wurtzite AlN doped with Zr (6.25% of cation sites), charge-compensated by cation vacancies (2.08% of cation sites), zero stress, one Al44Zr3N48 special quasirandom structure (SQS) by r2SCAN+rVV10 => mean Z* of Al normal to the c axis 2.57 e, mean Z*_33 of Al (3 ∥ c) 2.73 e, mean Z* of Zr normal to the c axis 3.72 e, mean Z*_33 of Zr (3 ∥ c) 4.24 e, mean Z* of N normal to the c axis -2.59 e, mean Z*_33 of N (3 ∥ c) -2.77 e
wurtzite AlN with Zn on 8.33% of the cation sites and Hf on 8.33% of the cation sites, (0001) film at 0% biaxial strain, one quasi-random Al40Zn4Hf4N48 cell by r2SCAN+rVV10 => mean Z* of Al normal to the c axis 2.58 e, mean Z*_33 of Al (3 ∥ c) 2.73 e, mean Z* of Zn normal to the c axis 1.80 e, mean Z*_33 of Zn (3 ∥ c) 1.98 e, mean Z* of Hf normal to the c axis 3.51 e, mean Z*_33 of Hf (3 ∥ c) 4.19 e
Al- and Nb-codoped o-HfO2 (Pca2₁), Al at 12.5% and Nb at 12.5% of the cation sublattice, zero stress, one Hf24Al4Nb4O64 special quasirandom structure (SQS) by r2SCAN+rVV10 => mean Born charge of aluminum 3.38 e, mean Born charge of hafnium 5.22 e, mean Born charge of niobium 6.07 e, mean Born charge of oxygen -2.55 e
wurtzite-type AlN with lutetium substituted on 41.7% of the cation sites, zero stress, one Al28Lu20N48 special quasirandom structure (SQS) by r2SCAN+rVV10 => mean Z* of Al normal to the c axis 2.66 e, mean Z*_33 of Al (3 ∥ c) 2.78 e, mean Z* of Lu normal to the c axis 2.84 e, mean Z*_33 of Lu (3 ∥ c) 3.11 e, mean Z* of N normal to the c axis -2.73 e, mean Z*_33 of N (3 ∥ c) -2.92 e
Mg and Ta co-doped wurtzite AlN (16.7% and 8.33% of cation sites, respectively), (0001) film, +1% biaxial strain, one Al36Mg8Ta4N48 SQS by r2SCAN+rVV10 => mean Z* of Al normal to the c axis 2.60 e, mean Z*_33 of Al (3 ∥ c) 2.74 e, mean Z* of Mg normal to the c axis 1.82 e, mean Z*_33 of Mg (3 ∥ c) 2.04 e, mean Z* of Ta normal to the c axis 3.64 e, mean Z*_33 of Ta (3 ∥ c) 4.31 e
Al-doped monoclinic Hf0.5Zr0.5O2 (P21/c) with Al on 6.25% of cation sites and charge-compensating vacancies on 1.56% of O sites, epitaxially strained to the (111) plane of the polar phase at +1% biaxial strain, in its own lowest-energy orientation, single Hf15Zr15Al2O63 SQS by r2SCAN+rVV10 (remark: the monoclinic phase is strongly distorted) => mean Born charge of aluminum 3.35 e, mean Born charge of hafnium 5.19 e, mean Born charge of zirconium 5.30 e, mean Born charge of oxygen -2.60 e
Mg and Zr co-doped wurtzite AlN (8.33% and 8.33% of cation sites, respectively), (0001) film, -2% biaxial strain, one Al40Mg4Zr4N48 SQS by r2SCAN+rVV10 => mean Z* of Al normal to the c axis 2.56 e, mean Z*_33 of Al (3 ∥ c) 2.70 e, mean Z* of Mg normal to the c axis 1.84 e, mean Z*_33 of Mg (3 ∥ c) 2.05 e, mean Z* of Zr normal to the c axis 3.86 e, mean Z*_33 of Zr (3 ∥ c) 4.14 e
wurtzite-type Al0.67Sc0.33N with gallium substituted on 33.3% of the cation sites, zero stress, one Sc16Al16Ga16N48 special quasirandom structure (SQS) by r2SCAN+rVV10 => mean Z* of Al normal to the c axis 2.66 e, mean Z*_33 of Al (3 ∥ c) 2.73 e, mean Z* of Ga normal to the c axis 2.67 e, mean Z*_33 of Ga (3 ∥ c) 2.82 e, mean Z* of Sc normal to the c axis 3.02 e, mean Z*_33 of Sc (3 ∥ c) 3.26 e
Ca and Zr co-doped wurtzite AlN (8.33% and 8.33% of cation sites, respectively), (0001) film, -2% biaxial strain, one Al40Ca4Zr4N48 SQS by r2SCAN+rVV10 => mean Z* of Al normal to the c axis 2.56 e, mean Z*_33 of Al (3 ∥ c) 2.70 e, mean Z* of Ca normal to the c axis 2.20 e, mean Z*_33 of Ca (3 ∥ c) 2.35 e, mean Z* of Zr normal to the c axis 3.90 e, mean Z*_33 of Zr (3 ∥ c) 4.16 e
tetragonal (P42/nmc) HfO2 co-doped with Al on 6.25% and Y on 6.25% of the cation sites, with compensating vacancies on 3.12% of the O sites, zero stress, one Hf28Al2Y2O62 special quasirandom structure (SQS) by r2SCAN+rVV10 (remark: the tetragonal cell is distorted, and is tetragonal only on average) => mean Born charge of aluminum 3.13 e, mean Born charge of hafnium 5.15 e, mean Born charge of yttrium 3.95 e, mean Born charge of oxygen -2.55 e
wurtzite-type Al0.67Sc0.33N doped with zinc on 4.17% of the cation sites and oxygen on 4.17% of the anion sites, zero stress, one Al30Sc16Zn2N46O2 special quasirandom structure (SQS) by r2SCAN+rVV10 => mean Z* of Al normal to the c axis 2.64 e, mean Z*_33 of Al (3 ∥ c) 2.76 e, mean Z* of Sc normal to the c axis 3.01 e, mean Z*_33 of Sc (3 ∥ c) 3.34 e, mean Z* of Zn normal to the c axis 1.86 e, mean Z*_33 of Zn (3 ∥ c) 1.96 e
wurtzite-type Al0.75Sc0.25N with gallium substituted on 16.7% of the cation sites, (0001) film, +3% biaxial strain, one Al28Sc12Ga8N48 SQS by r2SCAN+rVV10 => mean Z* of Al normal to the c axis 2.63 e, mean Z*_33 of Al (3 ∥ c) 2.78 e, mean Z* of Ga normal to the c axis 2.70 e, mean Z*_33 of Ga (3 ∥ c) 2.86 e, mean Z* of Sc normal to the c axis 2.96 e, mean Z*_33 of Sc (3 ∥ c) 3.40 e
wurtzite-type Al0.67Sc0.33N with boron substituted on 16.7% of the cation sites, (0001) film, -1% biaxial strain, one Al24Sc16B8N48 SQS by r2SCAN+rVV10 => mean Z* of Al normal to the c axis 2.64 e, mean Z*_33 of Al (3 ∥ c) 2.78 e, mean Z* of Sc normal to the c axis 3.19 e, mean Z*_33 of Sc (3 ∥ c) 3.36 e, mean Z* of B normal to the c axis 2.50 e, mean Z*_33 of B (3 ∥ c) 2.18 e
wurtzite AlN with Zn on 16.7% of the cation sites and Ti on 16.7% of the cation sites, (0001) film at +1% biaxial strain, one quasi-random Al32Zn8Ti8N48 cell by r2SCAN+rVV10 => mean Z* of Al normal to the c axis 2.67 e, mean Z*_33 of Al (3 ∥ c) 2.82 e, mean Z* of Zn normal to the c axis 1.86 e, mean Z*_33 of Zn (3 ∥ c) 2.02 e, mean Z* of Ti normal to the c axis 3.50 e, mean Z*_33 of Ti (3 ∥ c) 3.89 e
Ca and Zr co-doped wurtzite AlN (16.7% and 16.7% of cation sites, respectively), (0001) film, -3% biaxial strain, one Al32Ca8Zr8N48 SQS by r2SCAN+rVV10 => mean Z* of Al normal to the c axis 2.62 e, mean Z*_33 of Al (3 ∥ c) 2.73 e, mean Z* of Ca normal to the c axis 2.23 e, mean Z*_33 of Ca (3 ∥ c) 2.23 e, mean Z* of Zr normal to the c axis 3.85 e, mean Z*_33 of Zr (3 ∥ c) 3.96 e
w-Al0.67Sc0.33N with Ca at 12.5% of the metal sites and charge-balancing vacancies at 4.17% of the N sites, zero stress, one Al26Sc16Ca6N46 special quasirandom structure (SQS) by r2SCAN+rVV10 => mean Z* of Al normal to the c axis 2.60 e, mean Z*_33 of Al (3 ∥ c) 2.71 e, mean Z* of Sc normal to the c axis 2.96 e, mean Z*_33 of Sc (3 ∥ c) 3.28 e, mean Z* of Ca normal to the c axis 2.25 e, mean Z*_33 of Ca (3 ∥ c) 2.40 e
Zn and Si co-doped wurtzite AlN (25% and 25% of cation sites, respectively), zero stress, one Al24Zn12Si12N48 special quasirandom structure (SQS) by r2SCAN+rVV10 => mean Z* of Al normal to the c axis 2.63 e, mean Z*_33 of Al (3 ∥ c) 2.76 e, mean Z* of Zn normal to the c axis 1.81 e, mean Z*_33 of Zn (3 ∥ c) 1.96 e, mean Z* of Si normal to the c axis 3.14 e, mean Z*_33 of Si (3 ∥ c) 3.21 e
wurtzite-type AlN with scandium substituted on 33.3% of the cation sites, (0001) film, -3% biaxial strain, one Al32Sc16N48 SQS by r2SCAN+rVV10 => mean Z* of Al normal to the c axis 2.62 e, mean Z*_33 of Al (3 ∥ c) 2.73 e, mean Z* of Sc normal to the c axis 3.04 e, mean Z*_33 of Sc (3 ∥ c) 3.14 e, mean Z* of N normal to the c axis -2.76 e, mean Z*_33 of N (3 ∥ c) -2.87 e
wurtzite-type AlN with lanthanum substituted on 16.7% of the cation sites, (0001) film, 0% biaxial strain, one Al40La8N48 SQS by r2SCAN+rVV10 => mean Z* of Al normal to the c axis 2.60 e, mean Z*_33 of Al (3 ∥ c) 2.72 e, mean Z* of La normal to the c axis 3.82 e, mean Z*_33 of La (3 ∥ c) 3.98 e, mean Z* of N normal to the c axis -2.80 e, mean Z*_33 of N (3 ∥ c) -2.93 e
P42/nmc tetragonal HfO2, Al on 6.25% of cation sites, compensating O vacancies on 1.56% of O sites, epitaxially strained to the (001) plane of the polar phase at +1% biaxial strain, in its own lowest-energy orientation, single Hf30Al2O63 SQS by r2SCAN+rVV10 (remark: the tetragonal cell is distorted, and is tetragonal only on average) => mean Born charge of aluminum 3.08 e, mean Born charge of hafnium 5.15 e, mean Born charge of oxygen -2.55 e
wurtzite-type AlN with lutetium substituted on 33.3% of the cation sites, (0001) film, 0% biaxial strain, one Al32Lu16N48 SQS by r2SCAN+rVV10 => mean Z* of Al normal to the c axis 2.63 e, mean Z*_33 of Al (3 ∥ c) 2.75 e, mean Z* of Lu normal to the c axis 2.85 e, mean Z*_33 of Lu (3 ∥ c) 3.14 e, mean Z* of N normal to the c axis -2.70 e, mean Z*_33 of N (3 ∥ c) -2.88 e
wurtzite-type AlN with indium substituted on 8.33% of the cation sites, (0001) film, +3% biaxial strain, one Al44In4N48 SQS by r2SCAN+rVV10 => mean Z* of Al normal to the c axis 2.56 e, mean Z*_33 of Al (3 ∥ c) 2.73 e, mean Z* of In normal to the c axis 2.65 e, mean Z*_33 of In (3 ∥ c) 2.93 e, mean Z* of N normal to the c axis -2.57 e, mean Z*_33 of N (3 ∥ c) -2.75 e
Zn and Hf co-doped wurtzite Al0.75Sc0.25N (8.33% and 8.33% of cation sites, respectively), zero stress, one Al28Sc12Hf4Zn4N48 special quasirandom structure (SQS) by r2SCAN+rVV10 => mean Z* of Al normal to the c axis 2.65 e, mean Z*_33 of Al (3 ∥ c) 2.77 e, mean Z* of Hf normal to the c axis 3.56 e, mean Z*_33 of Hf (3 ∥ c) 4.16 e, mean Z* of Sc normal to the c axis 3.04 e, mean Z*_33 of Sc (3 ∥ c) 3.33 e
Ca and Ge co-doped wurtzite AlN (8.33% and 8.33% of cation sites, respectively), zero stress, one Al40Ca4Ge4N48 special quasirandom structure (SQS) by r2SCAN+rVV10 => mean Z* of Al normal to the c axis 2.55 e, mean Z*_33 of Al (3 ∥ c) 2.69 e, mean Z* of Ca normal to the c axis 2.15 e, mean Z*_33 of Ca (3 ∥ c) 2.24 e, mean Z* of Ge normal to the c axis 3.04 e, mean Z*_33 of Ge (3 ∥ c) 3.27 e
Hf0.5Zr0.5O2 in the monoclinic P21/c phase with cation-site fractions of 6.25% Al and 6.25% Ga and a compensating O-site vacancy fraction of 3.12%, zero stress, one Hf14Zr14Al2Ga2O62 special quasirandom structure (SQS) by r2SCAN+rVV10 => mean Born charge of aluminum 3.40 e, mean Born charge of hafnium 5.09 e, mean Born charge of zirconium 5.14 e, mean Born charge of gallium 3.43 e, mean Born charge of oxygen -2.53 e
w-Al0.75Sc0.25N with Mg at 6.25% of the metal sites and charge-balancing vacancies at 2.08% of the N sites, zero stress, one Al33Sc12Mg3N47 special quasirandom structure (SQS) by r2SCAN+rVV10 => mean Z* of Al normal to the c axis 2.58 e, mean Z*_33 of Al (3 ∥ c) 2.68 e, mean Z* of Sc normal to the c axis 3.00 e, mean Z*_33 of Sc (3 ∥ c) 3.36 e, mean Z* of Mg normal to the c axis 1.85 e, mean Z*_33 of Mg (3 ∥ c) 1.82 e
monoclinic (P21/c) ZrO2 with Al on 6.25% of the cation sites, compensating vacancies on 1.56% of the O sites and uncompensated vacancies on 1.56% of the O sites, stress-free, one quasi-random Zr30Al2O62 cell by r2SCAN+rVV10 => mean Born charge of aluminum 3.35 e, mean Born charge of zirconium 5.18 e, mean Born charge of oxygen -2.61 e
Mg and Sn co-doped wurtzite AlN (16.7% and 16.7% of cation sites, respectively), zero stress, one Al32Mg8Sn8N48 special quasirandom structure (SQS) by r2SCAN+rVV10 => mean Z* of Al normal to the c axis 2.56 e, mean Z*_33 of Al (3 ∥ c) 2.67 e, mean Z* of Mg normal to the c axis 1.82 e, mean Z*_33 of Mg (3 ∥ c) 1.98 e, mean Z* of Sn normal to the c axis 3.19 e, mean Z*_33 of Sn (3 ∥ c) 3.49 e
wurtzite-structure AlN alloyed with B at 25% cation-site occupancy, B atoms filling entire columns along c, fully relaxed Al36B12N48 supercell by r2SCAN+rVV10 => mean Z* of Al normal to the c axis 2.55 e, mean Z*_33 of Al (3 ∥ c) 2.76 e, mean Z* of B normal to the c axis 2.28 e, mean Z*_33 of B (3 ∥ c) 2.23 e, mean Z* of N normal to the c axis -2.48 e, mean Z*_33 of N (3 ∥ c) -2.63 e
tetragonal (P42/nmc) Hf0.5Zr0.5O2 with Al on 6.25% of the cation sites, compensating vacancies on 1.56% of the O sites and uncompensated vacancies on 3.12% of the O sites, stress-free, one quasi-random Hf15Zr15Al2O61 cell by r2SCAN+rVV10 (remark: the cell is held, and may deform if free) => mean Born charge of aluminum 3.15 e, mean Born charge of hafnium 5.31 e, mean Born charge of zirconium 5.07 e, mean Born charge of oxygen -2.65 e
Al-Nb co-doped m-HfO2 (P21/c), 6.25 cat% Al and 6.25 cat% Nb, epitaxially strained to the (001) plane of the polar phase at 0% biaxial strain, in its own lowest-energy orientation, single Hf28Al2Nb2O64 SQS by r2SCAN+rVV10 => mean Born charge of aluminum 3.49 e, mean Born charge of hafnium 5.14 e, mean Born charge of niobium 6.17 e, mean Born charge of oxygen -2.55 e
Mg and Mo co-doped wurtzite AlN (12.5% and 4.17% of cation sites, respectively), zero stress, one Al40Mg6Mo2N48 special quasirandom structure (SQS) by r2SCAN+rVV10 => mean Z* of Al normal to the c axis 2.59 e, mean Z*_33 of Al (3 ∥ c) 2.74 e, mean Z* of Mg normal to the c axis 1.83 e, mean Z*_33 of Mg (3 ∥ c) 2.11 e, mean Z* of Mo normal to the c axis 3.28 e, mean Z*_33 of Mo (3 ∥ c) 4.32 e